Computed values

At the r²SCAN level, a Zn atom (bonded to 4 O; to 5 O without the defect; 2.38 Å from the defect) at an O vacancy holding one H (charge -1; as H on metal; the missing O was bonded to 2 In and 1 Zn; nearest metals In at 2.0 Å, In at 2.1 Å, Zn at 2.4 Å, Ga at 2.8 Å and Ga at 2.9 Å) in non-crystalline InGaZnO4 (remark: such values missed their lab check; a learned potential made the glass; metals trap two of the electrons, and in HSE06 such forms are almost never as stable as charge +1) shows a ⁶⁷Zn C_Q of 36.2 MHz and an EFG asymmetry parameter η of 0.69.
At the HSE06 on r2SCAN geometries level, a Zn atom (bonded to 4 O at 1.89 to 2.17 Å) in indium zinc oxide (amorphous, 1 In per 2 Zn) (quenched, defect-free, sample ID 2) (remark: such values missed their lab check; a learned potential made the glass) shows a ⁶⁷Zn C_Q of 26.8 MHz.
At the HSE06 on r2SCAN geometries level, a Zn atom (bonded to 5 O; 2.56 Å from the defect) at interstitial H (charge +1; as a hydroxyl; nearest metals Zn at 2.3 Å, Zn at 2.4 Å, Zn at 2.4 Å, Zn at 2.6 Å and Zn at 2.6 Å) in amorphous In-Zn oxide (In:Zn = 1:3) (remark: such values missed their lab check; a learned potential made the glass; the sign means little, as η is near 1) shows a ⁶⁷Zn C_Q of 9.8 MHz.
According to LAK on r2SCAN geometries, a Zn atom (bonded to 4 O; 3.55 Å from the defect) at an O vacancy (charge +2; the missing O was bonded to 2 In and 1 Ga; nearest metals In at 2.3 Å, In at 2.4 Å, Ga at 2.6 Å, Zn at 3.4 Å and Ga at 3.5 Å) in amorphous mixed oxide of indium, gallium and zinc in the atomic proportions 3:1:2 (remark: such values missed their lab check; a learned potential made the glass; the sign means little, as η is near 1) has a ⁶⁷Zn C_Q of -11.5 MHz.
At the LAK on r2SCAN geometries level, a Zn atom (bonded to 3 O at 1.86 to 1.90 Å) in amorphous mixed oxide of indium, gallium and zinc in the atomic proportions 1:3:6 (quenched, defect-free, sample ID 4) (remark: such values missed their lab check; a learned potential made the glass) shows a ⁶⁷Zn C_Q of 58.5 MHz.
At the r²SCAN level, a Zn atom (bonded to 4 O; 3.88 Å from the defect) at an O vacancy (charge 0; the missing O was bonded to 3 In and 1 Ga; nearest metals Ga at 1.6 Å, In at 1.9 Å, In at 2.4 Å, In at 2.4 Å and Ga at 3.5 Å) in amorphous In-Ga-Zn oxide (In:Ga:Zn = 2:1:2) (remark: such values missed their lab check; a learned potential made the glass) shows a ⁶⁷Zn C_Q of 18.2 MHz and an EFG asymmetry parameter η of 0.86.
According to HSE06 on r2SCAN geometries, a Zn atom (bonded to 4 O; 2.33 Å from the defect) at interstitial H (charge -1; as a hydroxyl; nearest metals Zn at 2.2 Å, Zn at 2.3 Å, In at 2.5 Å, Zn at 2.7 Å and Zn at 2.9 Å) in amorphous mixed oxide of indium, gallium and zinc in the atomic proportions 1:1:4 (remark: such values missed their lab check; a learned potential made the glass; metals trap two of the electrons, and in HSE06 such forms are almost never as stable as charge +1; includes a lasting rearrangement of the glass) has a ⁶⁷Zn C_Q of 25.9 MHz.
According to r2SCAN with semicore states, a Zn atom (bonded to 4 O at 1.98 to 2.16 Å) in indium zinc oxide (amorphous, 1 In per 1 Zn) (quenched, defect-free, sample ID 3) (remark: such values missed their lab check; a learned potential made the glass) has a ⁶⁷Zn C_Q of 13.7 MHz.